{"formula": "CuZn3", "sg": "No. 194", "case": "(0001)-oriented surface, 4.3 Å film", "xc": "DFT (PBE)", "work function [eV]": 4.5}